According to r²SCAN, ScZr2Ni [Cmcm, No. 63] has a shear modulus of 37 GPa and an elastic modulus (E) of 98 GPa.
According to r2SCAN+U, AgCuVO4 [Pnma, No. 62] has a net spin moment of 0.0 μ_B/atom.
At the r2SCAN+rVV10 level, Sc4As3S [R-3m, No. 166] shows a net spin moment of 0.0 μ_B/atom.
At the r²SCAN level, BaTm2O4 [Cmcm] shows a cell volume per atom of 15 Å³/atom.
At the r²SCAN level, the (001) surface plane of ScTiO [P4/nmm, No. 129] shows a work function Φ of 1.6 eV.
At the HSE06 level, Rb2CaCl4 [I4/mmm, No. 139] shows a computed direct gap E_g^dir of 6.40 eV.
According to r²SCAN, Ba5Ga6O14 [Cmc21, No. 36] has an electronic part of the relative permittivity at the r²SCAN level of 3.42.
According to r²SCAN, MgZnTeSe [R3m, No. 160] has a density of 4.45 g/cm^3, an energy relative to the most stable decomposition products of 27 meV/atom and a cohesive energy E_c of 2.99 eV atom⁻¹.
At the r2SCAN+rVV10 level, Ag8Hg7CrSb8Se16 [P1] (remark: the magnetic order is undecided) shows a net spin moment of 0.1 μ_B/atom.
At the r2SCAN+rVV10 level, Al2SiTe [P-4m2, No. 115] shows a net spin moment of 0.0 μ_B/atom.
According to r²SCAN, Zr5MoZn4 [P4/mmm] has a net spin moment of 0.0 μ_B/atom.
According to r²SCAN, Y2AlSi2 [Immm] has an average energy of a set of vacancies of 2.03 eV.